crystal	system	method	remark	result
gas-phase dissociation AlH3(OMe2)⁺ → AlH3⁺ + Me2O	-	ωB97M-V//ωB97X-D3(BJ)	not checked against measurements	fragmentation energy at 0 K 2.64 eV
amorphous Ta2O5 with 4.7 OH/nm²	MoO2Cl2 adsorbed on a full inhibitor layer of acetic acid (bound by AcOH + OH* → C2H3O2* + H2O; 3.9 per nm²), less one molecule per cell,, 1.27 nm² cell	r2SCAN+rVV10	one patch of a glass that a learned potential made; the slab has a lower form	closest O···Ta contact, O of the molecule to Ta of the surface 2.16 angstrom; shortest distance from the molecule's Mo to an inhibitor's O 2.07 angstrom; height of the precursor's Mo relative to the undisturbed layer's topmost non-H atom -2.8 angstrom; Bader net charge of the adsorbate -0.14 e
AlN	Si incorporated on the Al sublattice paired with Si incorporated on the Al sublattice (Si_Al–Si_Al), in its lowest form at each charge	HSE06	not checked against measurements	Ω_rel at q = 0 0.7 Å3; rate of change of formation energy with (001) in-plane biaxial tensile strain at charge 0 40 meV/%; strain sensitivity of the defect formation energy under [100] uniaxial tensile stress, signed minimum over orientations (q = 0) -10 meV/%; dE_f/dε for uniaxial stress ∥ [100] (ε > 0 in tension, q = 0, max. over orientations) 63 meV/%
gas-phase dissociative electron attachment e⁻ + Ru(EtCp)Et(CO)2 → RuEt(CO)2⁻ + EtCp	-	PBE0-D3(BJ)//ωB97X-D3(BJ)	not checked against measurements	0 K thermochemical threshold energy 2.02 eV